Simulation summary

Within LDA + Kubo-Greenwood on PBEsol geometries, randomly located zirconium vacancy defects (V_Zr) in zirconium trialuminide [I4/mmm, #139] (D023 structure, 12.0 per 100 lattice sites, or 48% of the Zr sites, atoms at rest, averaged over directions) (remark: not checked against measurements; a cell changed shape, which a film might not allow) is found to have a residual resistivity ρ_0 of 139 μΩ cm and a residual resistivity per unit defect concentration of 12 μΩ cm per % of sites. a shorted capacitor of wurtzite Al0.67Sc0.33N (0001) between Rh-ended RhAl(001) electrodes (8 cation planes thick, ordered alloy with zigzag chains of the rarer cation, CsCl-type RhAl strained to fit the film, abrupt single-domain model) was studied in r2SCAN+rVV10 (remark: this method missed its lab check; the electrode is strained by up to 5.3%; includes any change in the interface's bonding), where its change in electron Schottky barrier height on polarization reversal (P away from minus toward the electrode) equals 0.94 eV, its n-type Schottky barrier shift for P away from the electrode relative to P toward it, rescaled to a thick ferroelectric layer equals 1.02 eV and its screening length λ_eff equals 0.043 Å. Within ωB97M-V/SMD//B3LYP-D4, the first intermediate in the aqueous cleavage of the Ga-As bond of GaCl2(H2O)-AsH2 (a cluster model of GaAs) by H3PO4 (3 further explicit waters, etchant at 1 mol/L, a path on which the metal first binds the new group; at this point: with the bond whole and a new group other than water on the metal) is found to have a Wiberg bond order between the central Ga and the leaving As of 0.97, an IAO net charge q(Ga) of the central atom of 0.73 e and an IAO charge on the leaving As of -0.09 e. the decomposition of surface-bound CCCC to 2 surface-bound C2 fragments on aluminum/iridium-terminated IrAl(110) was studied in harmonic transition-state theory on r2SCAN+rVV10//rev-vdW-DF2 (remark: the same calculation in rev-vdW-DF2 missed its lab check on barriers), where its log10 k_fwd (s⁻¹) at 200 °C equals -2.0, its log10 k_fwd (s⁻¹) at 300 °C equals 0.7, its log10 k_fwd (s⁻¹) at 400 °C equals 2.5 and its log10 of the backward rate constant in site⁻¹ s⁻¹ at 300 °C and unit coverages equals -6.2. Zinc solute on a ruthenium site at an edge ⟨a⟩ dislocation on the basal plane of elemental ruthenium [P6_3/mmc, #194] (Burgers vector 1/3⟨11-20⟩, line along ⟨1-100⟩, glide plane (0001), one defect per 9.3 Å of line) was studied in RPBE on PBEsol geometries (remark: the same calculation in r2SCAN missed its lab check in other metals), where its segregation energy to the dislocation, sign chosen so that positive means attraction equals 1.09 eV. A Hf atom (bonded to 6 O at 2.00 to 2.44 Å and 1 Hf at 3.60 Å; 1.9 Å from the defect's centre; 3.7 Å into the amorphous HfO2 from the interface) at an O vacancy (charge 0; 4.1 Å into the amorphous HfO2 from the interface) in a stack of a-HfO2 on a-Al2O3 was studied in r2SCAN ΔSCF on HSE06 geometries (remark: atoms' shifts narrowly missed their lab check; one small model of the interface; the frozen core made Hf's shifts 21% too large in test molecules), where its Hf 4f chemical shift from the average binding energy in the bulk-like region of the amorphous HfO2 in the absence of the defect equals -0.83 eV. Within ωB97X-D3(BJ), the product complex for the gas-phase ligand-exchange reaction ReCl5 + Si2H6 → ReHCl4 + SiH3SiH2Cl (triplet) is found to have a Cl-Si MBO (additional reactant–reactant bond) of 0.18, a total Hirshfeld charge of the reactant 1 fragment of -0.19 e and a net spin population on the first reactant fragment of 2.00. Within HSE06 (partly with r2SCAN force constants) + T-matrix and Boltzmann transport, arsenic at the silicon position (AsSi) in β-trisilicon tetranitride (charge -1, As relaxed off the site, like an interstitial beside a vacancy, no free-carrier scattering, 1e20 defects/cm³) (remark: the same calculation in r2SCAN missed its lab check on dopants that give free carriers; the defect's scattering is probably a little low; may not be converged in the phonon mesh; this method makes the pure crystal's conductivity far too high) is found to have a lattice thermal conductivity perpendicular to the c axis at 300 K of 65.1 W m⁻¹ K⁻¹ and a phonon thermal conductivity parallel to the c-axis at T = 300 K of 115 W m⁻¹ K⁻¹. Within DFT (r2SCAN), the hydrogen-fluorine pair (H_i–F_O) in monoclinic hafnium(IV) oxide (on the O site with 3 Hf neighbours at a mean 2.08 Å, net spin 1 μB at charge +1 and 0 μB at charge 0, in a metastable form at charge +1) (remark: one charge is never the lowest (negative U); one vibration describes it poorly; such barriers missed their lab check, and real ones can be far lower) is found to have a classical barrier for electron capture at charge state +1 (configuration-coordinate diagram) of 0.15 eV and a Marcus electron-capture barrier, q = +1 of 0.22 eV. An H atom (neighbours Zn at 1.69 Å (which has 4 O), Zn at 1.80 Å (4 O); nearest O at 2.32 and 2.52 Å) at interstitial H (charge 0; as H on metal; nearest metals Zn at 1.7 Å, Zn at 1.8 Å, Zn at 2.9 Å, In at 3.1 Å and Zn at 3.2 Å) in amorphous In-Zn-O with In:Zn = 1:2 was studied in HSE06 on r2SCAN geometries (remark: a learned potential made the glass; this form is never the stable one in HSE06), where its s-projected atomic spin population (PAW sphere) equals 0.174 electrons. Within ωB97X-D3(BJ), the reactant complex of the gas-phase reaction HfCl4 + cyclo[OSiH2OSiH2OSiH2] → Hf(OSiH2OSiH2OSiH2Cl)Cl3 (singlet; second reactant: a molecular model of a siloxane ring of three Si; surface modeled: silica) is found to have a r_Si–Cl (bond formed during the reaction) of 3.13 Å and a Si-Cl Mayer bond order (bond formed by the reaction) of 0.09. the gas-phase dissociation SiH(NSi2H6)⁺ → Si(NSi2H6)⁺ + H was studied in ωB97M-V//ωB97X-D3(BJ) (remark: not checked against measurements), where its energy of dissociation at 0 K equals 1.22 eV. Within LAK, t-platinum dibismuthide (r2SCAN structure) (remark: without dispersion, so weakly bound layers or chains may lie too far apart) is found to have a G/A (ballistic) across (0001) of 0.273 ×10¹⁵ S/m², a G/A (ballistic) across (10-10) of 0.235 ×10¹⁵ S/m², a G/A (ballistic) across (11-20) of 0.241 ×10¹⁵ S/m² and a G/A (ballistic) across (10-11) of 0.269 ×10¹⁵ S/m². the surface reaction TiF4* + SiI3* ⟶ TiF3* + SiFI3* on the Si-terminated C54-TiSi2(111) slab was studied in r2SCAN+rVV10//rev-vdW-DF2 (remark: the same calculation in rev-vdW-DF2 missed its lab check; DFT didn't follow the whole path; further bonds break past the saddle), where its ΔE‡ from the separately adsorbed reactants equals 0.82 eV. PF2* → PF* + F* on the Si-terminated CoSi2(111) surface was studied in harmonic transition-state theory on r2SCAN+rVV10//rev-vdW-DF2 (remark: the same calculation in rev-vdW-DF2 missed its lab check on barriers), where its log10 k_fwd (s⁻¹) at 200 °C equals 4.4, its log10 k_fwd (s⁻¹) at 300 °C equals 5.9, its log10 k_fwd (s⁻¹) at 400 °C equals 7.0 and its log10 of the backward rate constant in site⁻¹ s⁻¹ at 300 °C and unit coverages equals 0.1. the gas-phase release of a singly charged sulfur cation from MoSF2⁺ to form MoF2 was studied in ωB97M-V//ωB97X-D3(BJ) (remark: not checked against measurements), where its energy of dissociation at 0 K equals 5.87 eV. Within DFT (r2SCAN), interstitial F in amorphous InGaZnO4 (cooled at 3 K/ps) (charge -1, as a fluoride ion, with F bonded to Zn at 2.09 Å, Ga at 2.13 Å, In at 2.32 Å) (remark: a learned potential made the glass) is found to have a highest harmonic wavenumber of the defect with the host atoms frozen of 342 cm-1 and a Bader charge on that F atom of -0.81 e. Cr on Zr's site in monoclinic ZrO2 [P21/c] (net spin 1 μB at charge +1 and 2 μB at charge 0) was studied in r2SCAN + one-dimensional multiphonon theory with HSE06 coupling (remark: the host also self-traps holes; from an extrapolated curve; such values missed their lab check badly, and real capture can be far faster), where its direct non-radiative multiphonon capture cross-section for holes at 300 K, defect initially in charge state 0 equals 4e-16 cm². Within DFT (r2SCAN), the 11 O atoms (those within 4 Å of the defect) at an O vacancy (charge +2; the missing O was bonded to 1 In and 2 Ga; nearest metals Ga at 2.3 Å, In at 2.3 Å, Ga at 2.8 Å, Ga at 3.2 Å and Ga at 3.2 Å) in amorphous In-Ga-Zn-O (In:Ga:Zn = 1:3:2) (remark: not checked against measurements; a learned potential made the glass; without the cell's charged background, about 0.2 eV higher per unit of positive charge) is found to have a mean initial-state chemical shift in O 1s binding energy with respect to the same sites in the defect-free host of 0.12 eV. Within rev-vdW-DF2//r2SCAN+rVV10, Si(OEt)4 adsorbed on Si(111), with one CH3 on each top Si atom (coverage 0.87 per nm², intact) (remark: not checked against measurements) is found to have an adsorption energy (negative if bound) of -0.56 eV. the gas-phase dissociation Nb(NtBu)Br2⁻ → NbBr2⁻ + NtBu was studied in ωB97M-V//ωB97X-D3(BJ) (remark: not checked against measurements; a ground state's spin is unsure), where its energy of dissociation at 0 K equals 5.50 eV. Within ωB97X-D3(BJ), gaseous BCl(OMe)⁺ (singlet, cation of: chloro(methoxo)boron) is found to have an interatomic distance d(B-Cl) of 1.636 Å, an interatomic distance d(B-O) of 1.222 Å and a chlorine–boron–oxygen angle of 180 deg. Within r2SCAN+rVV10, ZrO2 (polar orthorhombic, No. 29) doped with Gd and Nb on 3.12% and 3.12% of the cation sites respectively (stress-free, one quasi-random Zr30GdNbO64 cell, uniform polarization reversal through the tetragonal structure) (remark: 4f levels left out) is found to have a saddle-point volume per cation site of 34.15 Å^3 and a calculated energy gap (at the transition state) of 3.8 eV. Within r2SCAN+rVV10 with HSE06 band edges, hydrogen in an interstitial position (H_i) in 2H-moly disulfide (remark: not checked against measurements) is found to have a most positive stable charge state of 1 e and a lowest stable defect charge state of -1 e. N in place of one Cu atom 2.1 Å below the Cu(111) surface (N relaxes off the site) was studied in r2SCAN+rVV10 on rescaled rev-vdW-DF2 geometries (remark: the same calculation in rev-vdW-DF2 missed its lab check on pure metals), where its substitutional incorporation energy (N source: gaseous NH3 minus 3/2 H2, Cu sink: crystalline Cu) equals 3.44 eV and its energy of the impurity at this site relative to the same kind of site 4.1 Å deep (negative means more stable here) equals -0.24 eV. an isolated system of one neutral boron atom and one neutral tellurium atom (lowest electronic state found, relative to the separate atoms) was studied in scalar-relativistic Hartree-Fock (remark: not checked against measurements), where its interatomic potential energy U(r) at r = 1.6 Å equals 0.629 eV and its interatomic potential energy U(r) at r = 1.8 Å equals -1.830 eV. Within B3LYP-D4/C-PCM, the first transition state in the aqueous cleavage of the Si-O bond of Si(OH)3-OSi(OH)3 (a cluster model of SiO2) by HO2⁻ (keeping its O-O bond) (3 further explicit waters, etchant at 1 mol/L, associative path; at this point: Si-O forms and H transfer) is found to have a distance between the central Si and the leaving O of 1.633 Å, an absolute value of the imaginary frequency of 160 cm-1, a length of the forming Si–O bond of 2.380 Å and a ∠(incoming group···central atom–leaving group) of 85 deg. Within r2SCAN+rVV10//rev-vdW-DF2, the reaction 2 Rh(acac)3(g) + 15/2 Al(CH3)2Cl(g) → Rh2Al5(s) + 5/2 AlCl3(g) + 6 CH3CHCH2(g) + 6 C2H4(g) + 3/2 C2H2(g) + 12 CO(g) + 12 H2(g) (acac: acetylacetonate) (remark: this method missed its lab check, putting depositions too far uphill) is found to have a reaction energy (electronic) of 26.66 eV, a Gibbs free energy change at 200 °C for gaseous reactants and products each at 1 bar of 3.37 eV, a Gibbs free energy change at 300 °C for gaseous reactants and products each at 1 bar of -0.75 eV and a Gibbs free energy change at 400 °C for gaseous reactants and products each at 1 bar of -4.85 eV. Within LC-ωPBE, an In DB (neighbors: 2 P, 1 O) near the Al2O3/InP(001) interface (In-terminated InP) (0.5 Å into the InP from interface 1, the upper cation-terminated (001) face of InP against Al2O3, total charge 0, reaction: In• + H2 → In-H + H) (remark: one path at one site in one model; the released atom ends up bonded, not free; not checked against measurements) is found to have an E_a (forward) of 1.16 eV. An O atom (bonded to 3 Ga; 2.66 Å from the defect) at interstitial H (charge -1; as H on metal; nearest metals Ga at 1.6 Å, Ga at 2.2 Å, Ga at 3.2 Å, Ga at 3.3 Å and In at 3.4 Å) in amorphous In-Ga-Zn oxide (In:Ga:Zn = 1:4:1) was studied in DFT (r2SCAN) (remark: such values missed their lab check; a learned potential made the glass; usually not the lowest form at this charge; includes a lasting rearrangement of the glass), where its C_Q(¹⁷O) equals -4.48 MHz and its asymmetry parameter η of the electric field gradient tensor equals 0.71. a single-atom F adsorbate on free-standing puckered GeS monolayer was studied in rev-vdW-DF2 (remark: one charge is never the lowest in HSE06 (negative U); such values missed their lab check), where its (+/0) level relative to the valence band maximum equals 0.61 eV, its (+/0) level's depth below the conduction band minimum equals 1.04 eV, its vacuum-aligned ε(+1/0) equals -4.54 eV, its (0/-) level relative to the valence band maximum equals 0.53 eV, its (0/-) level's depth below the conduction band minimum equals 1.13 eV and its vacuum-aligned ε(0/-1) equals -4.63 eV. hydrolysis of the Ge–O bond of GeF3-OSiH3 (a cluster model of SiGe oxide) in aqueous solution (3 further explicit waters, in pure water, associative path) was studied in LC-ωPBE-D3(BJ)/SMD//B3LYP-D4 (remark: this method missed its lab check), where its effective activation Gibbs energy at 25 °C (maximum rise above the lowest preceding minimum, reactants included) equals 50.3 kJ/mol and its log10(k_Eyring/s⁻¹) per bond at 25 °C in pure water equals 4.0.